Calculations on Sr2Ca2Dy2NiAl2O11 [C2/m] with r2SCAN meta-GGA yield a Raman scattering efficiency of the strongest peak above 50 cm⁻¹ of 28.4 10⁻⁹ per cm and steradian, a total Raman scattering efficiency above 50 cm⁻¹ (excluding LO modes) of 168.3 10⁻⁹ per cm and steradian, a strongest-peak-to-total Raman area ratio A_peak/A_total of 17 % and a highest zone-centre vibrational wavenumber excluding the longitudinal-optical (LO) shift of 865 cm⁻¹.

With r2SCAN+rVV10, we obtain for NOF3 [Pa-3] a Raman scattering efficiency of the strongest peak above 50 cm⁻¹ of 64.2 10⁻⁹ per cm and steradian, a total Raman scattering efficiency above 50 cm⁻¹ (excluding LO modes) of 249.8 10⁻⁹ per cm and steradian, a strongest-peak-to-total Raman area ratio A_peak/A_total of 26 % and a highest zone-centre vibrational wavenumber excluding the longitudinal-optical (LO) shift of 1780 cm⁻¹.

Calculations on ScSiTe3 [R-3] with r2SCAN+rVV10 yield a Raman scattering efficiency of the strongest peak above 50 cm⁻¹ of 6323.0 10⁻⁹ per cm and steradian, a total Raman scattering efficiency above 50 cm⁻¹ (excluding LO modes) of 17226.5 10⁻⁹ per cm and steradian, a strongest-peak-to-total Raman area ratio A_peak/A_total of 37 % and a highest zone-centre vibrational wavenumber excluding the longitudinal-optical (LO) shift of 514 cm⁻¹.